According to r²SCAN, Mg4RhCu [I422] has a states at the Fermi level of 0.19 per eV per atom. At the r²SCAN level, Ag3Ti2 [P4/nmm] shows a states at the Fermi level of 0.41 per eV per atom. At the r²SCAN level, Mn6CN [R-3] shows a states at the Fermi level of 0.72 per eV per atom. According to r²SCAN, HfZrPt6 [P63/mmc] has a states at the Fermi level of 0.10 per eV per atom. At the r²SCAN level, GaAuLaCa [F-43m] shows a states at the Fermi level of 0.69 per eV per atom. According to r²SCAN, NbTa2ScC4 [P2/m] has a states at the Fermi level of 0.27 per eV per atom. According to r²SCAN, InAu2Ba2 [Cmmm] has a states at the Fermi level of 0.63 per eV per atom. At the r²SCAN level, GaAu14Mg [P4/mmm] shows a states at the Fermi level of 0.33 per eV per atom. According to r2SCAN+rVV10, Ag3AsSe4 [I-42m] has a states at the Fermi level of 0.003 per eV per atom. At the r²SCAN level, Ga2Pt3Ge [P21/m] shows a states at the Fermi level of 0.25 per eV per atom. At the r²SCAN level, isoferroplatinum (Pt3Fe) shows a states at the Fermi level of 0.73 per eV per atom. According to r²SCAN, Sn4Cu4Nd3 [Immm] has a states at the Fermi level of 0.21 per eV per atom. At the r²SCAN level, AlSc2B6 [P6/mmm] shows a states at the Fermi level of 0.23 per eV per atom. At the r²SCAN level, GaRh5Nb4 [Pmmm] shows a states at the Fermi level of 0.70 per eV per atom. According to r²SCAN, Pd2GeSb [P21/c] has a states at the Fermi level of 0.37 per eV per atom. At the r²SCAN level, CaPd7 [Fm-3m] shows a states at the Fermi level of 1.44 per eV per atom.